[DD-RSH-CAM] indium gallium zinc oxide [R3m], Si atom occupying an O lattice site (Si_O), Wyckoff 3a site, coordinated by 1 Zn and 3 In, mean neighbour distance 2.13 Å (remark: this charge state isn't settled): silicon displacement from the lattice site in the +6 charge state = 2.03 Å